First-principles data

Crystal	Symmetry	Method	Result
BaBe₄N₄Sr	P4/m	DFT (r2SCAN)	dω/dP of the highest-frequency Γ-point mode 10.74 cm⁻¹ per GPa; mode Grüneisen parameter of the highest-frequency zone-center phonon 1.02; pressure slope dν/dP of the highest-wavenumber Raman band 10.74 cm⁻¹ per GPa; γ_min for Γ-point modes with ω > 50 cm⁻¹ -0.12; bulk modulus from hydrostatic compression 97 GPa; highest zone-centre vibrational wavenumber excluding the longitudinal-optical (LO) shift 1030 cm-1
Be₂F₈Th	I-4m2	DFT (r2SCAN)	dω/dP of the highest-frequency Γ-point mode 5.15 cm⁻¹ per GPa; mode Grüneisen parameter of the highest-frequency zone-center phonon 0.39; pressure slope dν/dP of the highest-wavenumber Raman band 5.15 cm⁻¹ per GPa; γ_min for Γ-point modes with ω > 50 cm⁻¹ -3.70; bulk modulus from hydrostatic compression 68 GPa; highest zone-centre vibrational wavenumber excluding the longitudinal-optical (LO) shift 890 cm-1
Cd2Pb3	I4/mmm	DFT (r2SCAN)	dω/dP of the highest-frequency Γ-point mode 5.25 cm⁻¹ per GPa; mode Grüneisen parameter of the highest-frequency zone-center phonon 2.53; pressure slope dν/dP of the highest-wavenumber Raman band 5.25 cm⁻¹ per GPa; γ_min for Γ-point modes with ω > 50 cm⁻¹ 2.53; bulk modulus from hydrostatic compression 47 GPa; highest zone-centre vibrational wavenumber excluding the longitudinal-optical (LO) shift 98 cm-1
chromium diphosphide	Cmc2₁	DFT (r2SCAN)	dω/dP of the highest-frequency Γ-point mode 3.71 cm⁻¹ per GPa; mode Grüneisen parameter of the highest-frequency zone-center phonon 1.16; pressure slope dν/dP of the highest-wavenumber Raman band 3.71 cm⁻¹ per GPa; γ_min for Γ-point modes with ω > 50 cm⁻¹ 0.95; bulk modulus from hydrostatic compression 170 GPa